Calculated properties

Crystal & Case & Method & Remark & Lower-bound log₁₀ uptake-rate ratio, TiN(100)/Si$_3$N$_4$, at 150 °C & Lower-bound log₁₀ uptake-rate ratio, TiN(100)/Si$_3$N$_4$, at 250 °C & Lower-bound log₁₀ uptake-rate ratio, TiN(100)/Si$_3$N$_4$, at 350 °C & Upper estimate of the log10 relative uptake rate, TiN (100) versus Si$_3$N$_4$, at 150 °C & Upper estimate of the log10 relative uptake rate, TiN (100) versus Si$_3$N$_4$, at 250 °C & Upper estimate of the log10 relative uptake rate, TiN (100) versus Si$_3$N$_4$, at 350 °C \\
\hline
bare TiN(100) substrate compared with an amorphous Si$_3$N$_4$ substrate exposing 4.3 NH$_2$ and 4.3 NH sites per nm² & initial uptake of (1-ethyl-1,4-cyclohexadiene)(ethylbenzene)ruthenium after the inhibitor ethanol (100 Pa; a layer with a one-molecule gap in each cell wherever it stays), gas-phase precursor at a pressure of 10 Pa & transition-state theory on optB88-vdW//r²SCAN+rVV10 (no better than guessing on published processes) & r2SCAN+rVV10 missed its lab check on sticking probabilities; first steps on ideal surfaces, not a film's selectivity; one patch of a glass that a learned potential made; the limits are for a further step that takes 1 s or no time; the slab has a lower form; this approach missed its lab check on selectivity; uptake on Si3N4 is rough; uptake on TiN(100) may be too low & -31.8 & -25.5 & -21.2 & -25.2 & -21.6 & -19.0 \\